DFT results

* WSSe, sheet: HSE06 (remark: doubtful) electron affinity 3.95 eV